First-principles data

r2SCAN meta-GGA predicts that PrFe2Ge2 [I4/mmm] has an average Bader charge of Pr of 1.50 e, an average Bader charge of Fe of 0.19 e and an average Bader charge of Ge of -0.94 e.
r2SCAN meta-GGA gives tetragonal InPt$_{2}$MgLi$_{4}$ [P$\bar{4}$m2] a cell volume per atom of 15.5 Å³/atom.